Calculated properties

r²SCAN+rVV10 predicts that the (10-10) surface of BaAuP in P63/mmc (ending in half a plane of Ba over AuP) has a surface energy of 1.0 J/m2. r2SCAN meta-GGA predicts that a VS(100) slab in Cmcm (top layer S, then V) has a surface energy of 1.3 J/m2. r2SCAN meta-GGA gives a HfTi2N2(001) slab in Immm (top layer half a plane of Hf, then N) a surface energy of 2.6 J/m2. r²SCAN+rVV10 gives a Pr3TiSb5(10-10) slab in P63/mcm (top layer Pr, then Sb) a surface energy of 0.7 J/m2. r2SCAN meta-GGA gives a RbSbBrF3(001) slab in P-1 (top layer Br, then Sb) a surface energy of 0.2 J/m2. r2SCAN meta-GGA gives an Y5Ge3C(0001) slab in P63/mcm (top layer half a plane of Y2C, then Y3Ge3) a surface energy of 1.1 J/m2. Experiment gives Ge (Fd-3m) a surface energy of 1.06 J/m² ({111} implied). r2SCAN meta-GGA gives the (0001) surface of hexagonal-diamond Ge in P63/mmc (ending in Ge over Ge) a surface energy of 1.4 J/m2. r2SCAN meta-GGA predicts that a BiMgVO5(10-2) slab in P21/c (top layer half a plane of O, then half a plane of O and Mg) has a surface energy of 0.7 J/m2. r2SCAN meta-GGA predicts that the (010) surface of K2H7P3O9 in P-1 (ending in H over KH) has a surface energy of 0.1 J/m2. r²SCAN+rVV10 gives the (10-17) surface of Sb4Te3 in R-3m (ending in SbTe over Sb2Te) a surface energy of 0.4 J/m2. r²SCAN+U gives a Ba3Fe2O6(101) slab in I4/mmm (top layer FeO, then O) a surface energy of 0.8 J/m2. r2SCAN meta-GGA gives a Nb3VS6(0001) slab in P6322 (top layer half a plane of V, then 3 S) a surface energy of 1.0 J/m2. r2SCAN meta-GGA gives a Zr3C(01-12) slab in R-3m (top layer Zr, then ZrC) a surface energy of 1.9 J/m2. r2SCAN meta-GGA predicts that a Fe2Si(11-20) slab in P-3m1 (top layer Fe2Si, then Fe2Si) has a surface energy of 2.2 J/m2. r2SCAN meta-GGA gives a CaAg2(011) slab in Imma (top layer Ag, then CaAg) a surface energy of 0.8 J/m2. r²SCAN+rVV10 predicts that a rock-salt YBi(111) slab (top layer half a plane of Bi, then Y) has a surface energy of 1.5 J/m2. r2SCAN meta-GGA gives the (103) surface of La2BiO2 in I4/mmm (ending in O over La2Bi) a surface energy of 0.7 J/m2. r2SCAN meta-GGA predicts that a LaRu2P2(001) slab in I4/mmm (top layer half a plane of La, then P) has a surface energy of 1.1 J/m2. r2SCAN meta-GGA gives the (001) surface of TmBi2O4Br in P4/mmm (ending in half a plane of Br over Bi) a surface energy of 0.4 J/m2. r2SCAN meta-GGA gives a RbGaCr2O8(001) slab in C2/m (top layer half a plane of Rb, then O) a surface energy of 0.3 J/m2. r2SCAN meta-GGA gives the (001) surface of EuC2 in I4/mmm (ending in C over Eu) a surface energy of 0.8 J/m2. r2SCAN meta-GGA gives a BaSb2B4O12(001) slab in C2/c (top layer half a plane of Sb, then O) a surface energy of 1.3 J/m2. r2SCAN meta-GGA predicts that the (110) surface of reidite (ZrSiO4) in I41/a (ending in 2 O over ZrSi) has a surface energy of 1.5 J/m2. r2SCAN meta-GGA gives a NbO2(110) slab in I41/a (top layer O, then O and Nb) a surface energy of 1.1 J/m2. r²SCAN+rVV10 predicts that a rock-salt CeSb(100) slab (top layer CeSb, then CeSb) has a surface energy of 0.7 J/m2. r2SCAN meta-GGA predicts that the (010) surface of Na2Zn(OH)4 in P21/c (ending in H over Na, H (out of OH2), O, OH (out of OH2) and OH) has a surface energy of 0.5 J/m2. r2SCAN meta-GGA gives a MnCu3(112) slab in I4/mmm (top layer MnCu3, then MnCu3) a surface energy of 1.6 J/m2. r2SCAN meta-GGA gives the (001) surface of AgCu2SbSe4 in I-42m (ending in half a plane of Cu over 2 Se) a surface energy of 0.3 J/m2. r2SCAN meta-GGA gives a LuRh2 Laves phase(311) slab (top layer half a plane of Rh, then Lu) a surface energy of 2.0 J/m2. r2SCAN meta-GGA gives the (11-2) surface of K4(H6TeO6)(P4O12)·2H2O in C2/c (ending in H (out of H2O3) over O (out of K2HO2), O, H, K2HO (out of K2HO2), KO2P, HO3 (out of H2O3) and P) a surface energy of 0.2 J/m2. r2SCAN meta-GGA gives a Mo2C(010) slab in Pbcn (top layer Mo2C, then Mo2C) a surface energy of 3.3 J/m2. r2SCAN meta-GGA gives the (010) surface of Mg8Rh2Pd in C2/m (ending in Mg8Rh2Pd over Mg8Rh2Pd) a surface energy of 1.0 J/m2.